[r²SCAN] amorphous InGaZnO4, O atom (bonded to 3 In and 1 Zn; 2.73 Å from the defect) at an O vacancy (charge +2; the missing O was bonded to 2 In and 2 Zn; nearest metals Zn at 2.2 Å, In at 2.4 Å, In at 2.4 Å, Ga at 3.0 Å and Zn at 3.5 Å) (remark: not checked against measurements; a learned potential made the glass; includes a lasting rearrangement of the glass; without the cell's charged background, about 0.2 eV higher per unit of positive charge; with the core hole its sign may differ): initial-state oxygen 1s core-electron binding energy minus its mean value in the film without defects = 0.02 eV, O 1s binding energy shift in the initial-state approximation, relative to the same atom without the defect = 0.19 eV